First-principles data

| compound | space group | theory | smallest vertical gap relative to the band gap E_g, both from DD-r2SCANH [eV] |
|---|---|---|---|
| BeMoO4 | I-4 | DD-r²SCANH with spin-orbit coupling | 0.19 |
| HfOS | P2_13 | DD-r²SCANH with spin-orbit coupling | 0.81 |
| ScAlO3 | R3c | DD-r²SCANH | 0.17 |
| LiSr4B3N6 | Im-3m | DD-r²SCANH with spin-orbit coupling | 0.98 |
| BiMgVO5 | P21/c | DD-r²SCANH with spin-orbit coupling | 0.05 |
| tetragonal YOCl | P4/nmm | DD-r²SCANH with spin-orbit coupling | 0.00 |
| LiInO2 | R-3m | DD-r²SCANH with spin-orbit coupling | 0.12 |
| Rb2K2In2O3 | P-1 | DD-r²SCANH with spin-orbit coupling | 0.00 |
| LiPbP3O9 | P-1 | DD-r²SCANH with spin-orbit coupling | 0.17 |
| KNaBa2V2O8 | P-3m1 | DD-r²SCANH with spin-orbit coupling | 0.00 |
| LiTlO2 | R-3m | DD-r²SCANH with spin-orbit coupling | 0.28 |
| KBiO2 | C2/c | DD-r²SCANH with spin-orbit coupling | 0.00 |